Formula & Symmetry & Case & Method & Mean electron effective mass [m_e] \\
\hline
AsSe2 & C2/m & sheet, 2 layers & rVV10 & 0.22 \\